First-principles data

With DFT-HSE06, we obtain for rhombohedral Li3LuO3 (R-3, #148) a calculated band gap of 6.29 eV.

Calculations on Pb2IClF2 (P4/nmm) with r²SCAN+rVV10 yield a calculated band gap of 2.50 eV.

Calculations on Ho2S3 (Pnma) with HSE06+D3 (remark: 4f levels left out) yield a calculated band gap of 1.17 eV. Measurements on Ho2S3 (monoclinic, P21/m) find a band gap of 2.58 eV.

Calculations on monoclinic Sr2Rh2Al (C2/c, #15) with DFT-r2SCAN yield a calculated band gap of 0.00 eV.

Calculations on orthorhombic Mg2AsN3 (Cmc21, #36) with DD-RSH-CAM with spin-orbit coupling yield a calculated band gap of 4.95 eV.

Calculations on trigonal ZnSnN2 (P3m1, #156) with DFT-HSE06 yield a calculated band gap of 1.71 eV.

Calculations on tetragonal Al2BiP (I-42d, #122) with an optimally tuned hybrid with spin-orbit coupling yield a calculated band gap of 1.31 eV.

With DFT-r2SCAN, we obtain for In2SbSe (P4/mmm) a calculated band gap of 0.00 eV.

Calculations on half-Heusler ScPtSb (F-43m) with r²SCAN+rVV10 yield a calculated band gap of 0.75 eV.

Calculations on Li2Cd5O5 (Amm2) with DFT-HSE06 yield a calculated band gap of 0.00 eV.

With HSE06 with spin-orbit coupling, we obtain for ilmenite-type ZnGeO3 (R-3) a calculated band gap of 4.42 eV.

Calculations on orthorhombic YGaS3 (Ama2, #40) with G0W0 with spin-orbit coupling yield a calculated band gap of 3.46 eV.